DFT results

Crystal & Space group & Case & Theory & Result \\
\hline
Zr2IrCo & R-3m, #166 & lattice fixed to that of Ti2IrCo & PBEsol & density of states N(E) averaged over approximately E_F ± 0.4 eV 0.772 states/eV per atom; modulus of rigidity (Hill average) 37.82 GPa; Hill-averaged Young's modulus 109.7 GPa; second-order elastic constant C11 460.6 GPa; second-order elastic constant C12 328.2 GPa; second-order elastic constant C13 298.5 GPa \\
TiNb2AlC2 & P63/mmc, #194 & - & PBEsol & density of states N(E) averaged over approximately E_F ± 0.4 eV 0.302 states/eV per atom; modulus of rigidity (Hill average) 134.4 GPa; Hill-averaged Young's modulus 330.0 GPa; second-order elastic constant C11 370.1 GPa; second-order elastic constant C12 110.1 GPa; second-order elastic constant C13 130.1 GPa \\
VNiSi & Pnma & -3% biaxial strain in the (010) plane & LDA & density of states N(E) averaged over approximately E_F ± 0.4 eV 0.835 states/eV per atom \\
Hf3CdHg2Ga6 & C2/m, #12 & at 6 gigapascals & r2SCAN & density of states N(E) averaged over approximately E_F ± 0.4 eV 0.285 states/eV per atom \\
Ti3VC2P2 & P-6m2 & P-6m2 order with 20% unlike pairs & PBEsol & density of states N(E) averaged over approximately E_F ± 0.4 eV 0.458 states/eV per atom; modulus of rigidity (Hill average) 122.0 GPa; Hill-averaged Young's modulus 306.8 GPa; highest zone-center phonon frequency of the computed cell 615.3 1/cm; ΔE relative to the P3m1 configuration -0.545 meV atom⁻¹; ν_VRH 0.257 \\
C18H12N2Se2 & P-1, #2 & - & rVV10 & density of states N(E) averaged over approximately E_F ± 0.4 eV 0.059 states/eV per atom \\
Ti3Ni4Ge4 & Immm, #71 & (001) in-plane biaxial strain of +0.5% & vdW-DF3-opt1 & density of states N(E) averaged over approximately E_F ± 0.4 eV 0.608 states/eV per atom; strain energy 0.540 meV atom⁻¹; mean in-plane stress σ_∥ (positive = tensile) 1.592 GPa \\
Mo3Pt5 & Pbam, #55 & - & HSE06 & density of states N(E) averaged over approximately E_F ± 0.4 eV 0.766 states/eV per atom; energy relative to the P4/mmm phase 122.1 meV atom⁻¹ \\